DFT results

An O atom (bonded to 2 In and 1 Zn; 3.47 Å from the defect) at interstitial H (charge +1; as a hydroxyl; nearest metals Ga at 2.4 Å, Ga at 2.5 Å, In at 2.7 Å, Ga at 2.8 Å and In at 3.5 Å) in a-InGaZnO₄ at a low density of 5.53 g/cm³ was studied in r2SCAN (remark: not checked against measurements; a learned potential made the glass; without the cell's charged background, about 0.2 eV higher per unit of positive charge; with the core hole its sign may differ), where its initial-state ΔBE(O 1s) vs. the O mean in the defect-free film equals -0.01 eV and its initial-state chemical shift of the O 1s XPS binding energy from the same atom's defect-free value equals 0.13 eV.